## Ag4(SO4)Te in P2_13, #198
DFT (r2SCAN) results
density ρ: 6.51 g/cc
energy above the convex hull of competing phases: -13 meV per atom
crystal binding energy relative to isolated atoms: 3.56 eV/atom

## Ca3Ni2H9 in P-3m1, #164
DFT (r2SCAN) results
density ρ: 3.19 g/cc
energy above the convex hull of competing phases: 7 meV per atom
crystal binding energy relative to isolated atoms: 3.14 eV/atom
density of states at the Fermi level: 0.14 per eV per atom

## fcc Cu, spin-restricted
DFT (r2SCAN) results
density ρ: 9.23 g/cc
crystal binding energy relative to isolated atoms: 3.89 eV/atom
density of states at the Fermi level: 0.285 per eV per atom
experimental value: Cu (Fm-3m): cohesive energy 3.51 eV per atom (0 K); Cu (fcc, Fm-3m): density 8.9 g/cm³

## Ba2Ta5O9 in P4/mmm, #123
DFT (r2SCAN) results
density ρ: 10.35 g/cc
energy above the convex hull of competing phases: 15 meV per atom
crystal binding energy relative to isolated atoms: 7.17 eV/atom
density of states at the Fermi level: 0.13 per eV per atom

## FeB2 in Pnma, #62
DFT (r2SCAN) results
density ρ: 6.06 g/cc
energy above the convex hull of competing phases: 40 meV per atom
crystal binding energy relative to isolated atoms: 5.82 eV/atom

## HfZr2 in P6/mmm
DFT (r2SCAN) results
density ρ: 8.83 g/cc
energy above the convex hull of competing phases: -20 meV per atom
density of states at the Fermi level: 0.67 per eV per atom

## Y4SbTe3 in I4/mmm, #139
r2SCAN+rVV10 results
density ρ: 6.14 g/cc
energy above the convex hull of competing phases: 12 meV per atom
crystal binding energy relative to isolated atoms: 5.00 eV/atom
density of states at the Fermi level: 0.49 per eV per atom

## KLiBeH4 in P6_3, #173
DFT (r2SCAN) results
density ρ: 1.13 g/cc
energy above the convex hull of competing phases: 6 meV per atom
crystal binding energy relative to isolated atoms: 2.59 eV/atom